formula & symmetry & functional & wavelength of the reflectance dip [nm] & reflectance at the dip [%] \\
\hline
Sc3RhIn3Sn2 & P-62m, no. 189 & r²SCAN & 600 & 44 \\
Zr2Ni4InAl & P-3m1, no. 164 & r²SCAN & 660 & 39 \\
ScHf4Rh5 & P4/mmm, no. 123 & r²SCAN & 520 & 29 \\
VMnIrAl & F-43m & r²SCAN & 460 & 60 \\
Ta4SnB3 & P6_3/mmc, no. 194 & r²SCAN & 620 & 46 \\
Y2Pd2B2CN & P4mm, no. 99 & r²SCAN & 720 & 31 \\
Mg5AgZn4 & P4/mmm, no. 123 & r²SCAN & 520 & 79 \\
SrPd6Si4 & P-6m2, no. 187 & r²SCAN & 470 & 42 \\
La3Ge7 & Cmmm & r²SCAN & 480 & 52 \\
Ca4AgAuN & Cmcm, no. 63 & r²SCAN & 440 & 21 \\
La2MgCoTe & P4/mmm, no. 123 & r²SCAN+rVV10 & 580 & 35 \\
La2Pd2Au & Cmmm, no. 65 & r²SCAN & 490 & 37 \\
CoAl6 & Cmcm & r²SCAN & 460 & 64 \\
WRu3 & Pmmn, no. 59 & r²SCAN & 580 & 61 \\
Ba3Au4Zn2Al2 & P-3m1, no. 164 & r²SCAN & 480 & 52 \\
Ca3MgNi2 & C2/m, no. 12 & r²SCAN+rVV10 & 410 & 47 \\